Calculated properties

ThSiTe(001) surface (I4/mmm) / r2SCAN / electron work function: 5.07 eV